Computed values

Q: What does r²SCAN give for Zr6PtGa (Pm-3, #200)?
A: The V/N is 20.4 Å3/atom.

Q: What does r²SCAN give for L12 Fe3Ga (110) (Pm-3m, #221)?
A: The surface formation energy is 2.28 J m-2.

Q: What does r²SCAN give for Ag2WO4 (P-1)?
A: The modulus of rigidity is 16 GPa and the tensile modulus is 45 GPa.

Q: What does a hydrogen-like model (on r2SCAN's band mass) give for interstitial Li in Cu2CdGeTe2S2 (C2) (remark: a hydrogen-like estimate)?
A: The donor ionisation energy (EC − ED) is 0.01 eV and the distance of the deepest charge transition level from the closer band edge is 0.01 eV.

Q: What does r²SCAN give for Sc5Te4 (I4/m, #87)?
A: The D_calc is 4.98 g/cm3, the signed distance to the hull of all other phases (positive above) is 53 meV per atom, the cohesive energy is 4.40 eV atom⁻¹ and the density of states at the Fermi energy is 0.74 per eV per atom.

Q: What does r2SCAN+rVV10 give for Y3BiO (Pm-3m, #221)?
A: The V/N is 21.9 Å3/atom.

Task: estimate the r2SCAN+rVV10 result for YScS2 (R-3m) (remark: metallic, and in good metals electrons carry most of the heat).
Answer: mean sound velocity (Debye average) 3.74 km/s, maximum speed of sound in any direction 7.70 km/s, slowest speed of sound in any crystal direction 2.64 km/s, characteristic acoustic impedance of the polycrystalline material 27.5 MRayl and minimum lattice thermal conductivity at 300 K (Cahill model) 0.91 W/mK

Task: estimate the an estimate of Ce³⁺'s light (r2SCAN+U ΔSCF and a learned potential's force constants, scaled to measurement) result for BaLaGaO4 (P2_12_12_1, #19).
Answer: estimated photon energy of 5d → 4f emission from trivalent cerium 2.88 eV

Q: What does HSE06+D3 give for SrPb3S4 (Cmmm, #65)?
A: The E_form is -1.06 eV atom⁻¹.

Task: estimate the r²SCAN result for Pd3B (031) (Pnma, #62).
Answer: surface formation energy 1.50 J m-2

Q: What does r2SCANh give for ordered Cd0.8Zn0.2O (R3m, #160)?
A: The V/N is 15.2 Å3/atom.

Task: estimate the r²SCAN result for Y2FeAl3 (R-3m, #166).
Answer: E_form -0.43 eV atom⁻¹

Q: What does r2SCAN+rVV10 give for MnPSe3 (C2/m)?
A: The E_form is -0.50 eV atom⁻¹.

Task: estimate the HSE06 result for HoICl2 (C2/m, #12) (remark: 4f levels left out).
Answer: calculated smallest direct gap 4.75 eV

Q: What does G₀W₀@r2SCAN give for KBaPO4 (Pnma, #62)?
A: The quasi-particle gap from single-shot GW is 8.37 eV.

Q: What does r²SCAN give for pure-silica zeolite A (SiO2)?
A: The magnetic moment is 0.00 μB/atom.

Q: What does r²SCAN give for PrCu2Ge2 (103) (I4/mmm, #139)?
A: The electron work function is 3.99 eV.

Task: estimate the RPBE result for Ti3Ge2 (001) (P4/mbm, #127) (slab: large).
Answer: DFT-RPBE adsorption energy E_ads of Cl -2.87 eV

Q: What does r²SCAN give for an interstitial nitrogen atom (N_i) in V2SiO7 (Pa-3, #205)?
A: The N-induced change in net cell magnetic moment (one atom added) is 1 Bohr magnetons.

Q: What does r2SCAN+rVV10 give for MnP-type PtGe (001)?
A: The surface formation energy is 1.40 J m-2.

Q: What does PBEsol give for TlCu4S3 (102) (P4/mmm, #123)?
A: The surface formation energy is 0.29 J m-2.

Q: What does HSE06 give for RuP3 (P-1, #2)?
A: The calculated Eg is 1.97 eV.

Task: estimate the r²SCAN result for SrCdGeS4 (Ama2, #40).
Answer: V/N 24.8 Å3/atom

Q: What does HSE06 with spin-orbit coupling where it matters, over all directions give for cubic perovskite LaAlO3?
A: The electron band mass is 0.47 m0.